First-principles data

Calculations on a neutral vacancy on the Sn sublattice (site 3 of 3) in ordered Sn0.5Ge0.5 (space group P21) (supercell of 24 atoms, under tin-rich conditions) with PBEsol+SOC (remark: doubtful: it includes the strain energy of another functional's geometry) yield a formation enthalpy of 1.67 eV.
With rVV10, we obtain for a sheet of In2ZrI6 (space group R-3) (1 layer) an ionisation energy of 5.70 eV.
Calculations on substitutional Ge on the Al site in Ag2TlAlS4 (space group I-4) (on 1 of 4 sublattice sites) with r2SCAN yield a unit-cell parameter a of 5.827 Å, a c lattice constant of 11.15 Å, an average distance from the impurity site to the 4 nearest atoms of 2.253 Å and a volume change per atom of 1.348 %.
Calculations on neutral interstitial Te in SnGe5Te6 (space group Pm) (24-site supercell) with r2SCAN yield a maximum host-atom displacement Δr_max of 2.599 Å.
Calculations on the (100) surface of Rh2Sb (space group Pnma) (d_slab = 11.4 Å) with r2SCAN yield a mean NN distance of 2.599 Å, a film thickness measured between the outermost atomic centers of 10.54 Å and a minimum distance between any two atoms of 2.542 Å.
With optB86b-vdW, we obtain for the (111) surface of Fr2NbBr6 (space group Fm-3m) (12.4 Å film) an average DOS within approximately ±0.2 eV of the Fermi level of 1.365 states/eV per atom.
Calculations on the (010) surface of MgRuGa2 (space group P21/c) (d_slab = 7.4 Å) with PET-OMat-S (machine-learned potential) yield a surface energy γ of 1.38 J/m^2.
With CHGNet 0.3.0 (machine-learned potential), we obtain for SrCa3FePtO8 (space group Amm2) a maximum zone-centre phonon frequency ω_max of the modelled cell of 684.4 cm-1.
With PET-OMAD-S (machine-learned potential), we obtain for a neutral vacancy on the Se sublattice in CsLiHgSe2 (space group C2/m) (vs. pure elements, 30 atoms/cell) a formation enthalpy of 1.37 eV.
Calculations on the (11-20) surface of Ir3Co (space group R-3m) (d_slab = 5.4 Å) with PBEsol yield an average DOS within approximately ±0.2 eV of the Fermi level of 1.407 states/eV per atom, a spin polarisation near the Fermi level of -1.42 % and a largest single-site spin moment (m_max) of 1.803 μ_B.
Calculations on substitutional Co on the Zn site in kesterite-type Cu2ZnGeTe4 (on 1 of 4 sublattice sites) with LDA (remark: doubtful: it includes the strain energy of another functional's geometry) yield an energy of substitution of 1.68 eV.
With r2SCAN, we obtain for SrNiZnGe2 (space group F222) an average volume per atom of 18.5 Å^3/atom.